Computed values

- diamond cubic Si, H–Pt defect pair ($\mathrm{H_{i}}$–$\mathrm{Pt_{Si}}$), charge 0, spin 1/2, about Cs symmetry, nucleus: Si with 4 Si at 2.35 to 2.36 Å, 5.94 Å from the atom with the most spin, mean of 2 alike: DD-PBE0 on HSE06 geometries Voronoi spin population of the atom 0.032 electrons